Task: estimate the HSE06 hybrid DFT result for Cs2SiO4H2 (P-1, no. 2).
Answer: computed electronic band gap 5.58 eV

Q: What does HSE06 hybrid DFT give for RuSn (P213)?
A: The computed electronic band gap is 0.42 eV.